First-principles data

Formula; Symmetry; Functional; Remark; Result
LiVO2F2; I41md; r2SCAN+rVV10; -; magnetic moment per atom 0.00 μ_B/atom
FeTa4P; No. 124; r2SCAN meta-GGA; the magnetic order is undecided; magnetic moment per atom 0.00 μ_B/atom
Si2N2H3Cl13; P1; PBE+D3; -; heat of formation -0.71 eV atom⁻¹
ZnBaSbH; No. 129; DFT (PBE); -; "ρ 5.61 g/cc; atomization energy per atom 2.55 eV atom⁻¹; N(EF) 0.13 per eV per atom"